DFT results

* silicon (001) (clean, 2x1 reconstruction), band of the skeletal bend at C bonded to four Si (mixed with the motion of the slab's own bonds; one mode per cell) at the reacting site after the step Si2H6(g) → Si2H5* + H* (at the two atoms of one dimer (bare Si and bare C)), 2.4 nm² supercell: r2SCAN+rVV10 (remark: the product may have lower forms) ω_harm 595 cm⁻¹